r²SCAN gives amorphous Si27.7K11.3O61 (remark: a learned potential made the glass) a static dielectric constant of 5.721.
r²SCAN predicts that amorphous Hf19.2Zr12.5Sc2O66.3 (remark: a learned potential made the glass) has a static dielectric constant of 19.342.
r²SCAN gives amorphous Hf55Zr20Ti15Al10 oxide (remark: a learned potential made the glass) a static dielectric constant of 18.814.
r²SCAN predicts that amorphous germanium-tellurium-selenium (49 at.% Ge, 11 at.% Te and 40 at.% Se) (remark: a learned potential made the glass) has a static dielectric constant of 23.744.
r²SCAN gives amorphous In30.9Sn4.3Al3.9O60.9 (remark: a learned potential made the glass) a static dielectric constant of 15.192.
r²SCAN predicts that amorphous As6Se94 (remark: a learned potential made the glass) has a static dielectric constant of 8.780.
r²SCAN predicts that amorphous Al25.8Ta7.7La3.3O63.1 (remark: a learned potential made the glass) has a static dielectric constant of 12.860.
r²SCAN gives amorphous In60Sn14W14Ga12 oxide (remark: a learned potential made the glass) a static dielectric constant of 15.326.